Simulation summary

NH4VO2(SO4)·3H2O (P21)
functional: r2SCAN+rVV10
44 component of the elastic stiffness tensor in Voigt notation: 13.1 GPa
55 component of the elastic stiffness tensor in Voigt notation: 21.2 GPa
66 component of the elastic stiffness tensor in Voigt notation: 23.5 GPa
15 component of the elastic stiffness tensor in Voigt notation: -5.4 GPa
25 component of the elastic stiffness tensor in Voigt notation: -1.4 GPa
35 component of the elastic stiffness tensor in Voigt notation: 5.6 GPa

HfRh₆Zn₅ (Cmmm, no. 65)
functional: r2SCAN
Drude plasma frequency: 4.70 eV
Fermi-surface rms average of vF: 5.75 ×10⁵ m/s
resistivity–mean free path product (ρλ): 13.2 ×10⁻¹⁶ Ω m²
lowest plasma frequency ωp: 4.20 eV
ħω_p (max): 5.42 eV
resistivity scaling figure of merit ρλ for the best axis: 10.4 ×10⁻¹⁶ Ω m²